Task: estimate the transition-state theory on optB88-vdW//r²SCAN+rVV10 (no better than guessing on published processes) result for the initial uptake of RuO4 with no inhibitor on pristine Ru(0001) vs. GaN(0001) (top Ga layer capped with 75% OH and 25% H2O) (partial pressure of the precursor: 10 Pa) (remark: r2SCAN+rVV10 missed its lab check on sticking probabilities; first steps on ideal surfaces, not a film's selectivity; the limits are for a further step that takes 1 s or no time; the slab has a lower form; this approach missed its lab check on selectivity; uptake on GaN is rough; uptake on Ru(0001) may be too high).
Answer: lower limit of log10 of the uptake rate on Ru(0001) over that on GaN (150 °C) 11.2, lower limit of log10 of the uptake rate on Ru(0001) over that on GaN (250 °C) 9.9, lower limit of log10 of the uptake rate on Ru(0001) over that on GaN (350 °C) 9.1, upper limit of log10 of the uptake rate on Ru(0001) over that on GaN (150 °C) 21.7, upper limit of log10 of the uptake rate on Ru(0001) over that on GaN (250 °C) 20.8 and upper limit of log10 of the uptake rate on Ru(0001) over that on GaN (350 °C) 20.2